Simulation summary

r2SCAN+U+rVV10 predicts that O3-NiO<sub>2</sub> has a specific heat at constant volume at 298 K of 0.529 kJ/(kg K). r2SCAN+rVV10 predicts that Pb2Se5 [P1] has a specific heat at constant volume at 298 K of 0.210 kJ/(kg K).